Crystal  System  Theory  Rh–F distance (bond broken in the reaction) [Å]  Rh-F Mayer bond order (bond broken by the reaction)  Zn–C distance (bond broken in the reaction) [Å]  Zn-C Mayer bond order (bond broken by the reaction)  Separation of the rhodium and carbon atoms between which the reaction forms a bond [Å]  Bond order (Mayer) of the Rh–C bond formed on going from reactants to products
an intermediate of the gas-phase ligand exchange RhF6 + Zn(C2H5)2 → Rh(C2H5)F5 + Zn(C2H5)F  quartet, whose only reacting bonds are the old Zn-C and the new Zn-F  ωB97X-D3(BJ)  4.69  0.00  2.31  0.38  4.07  0.00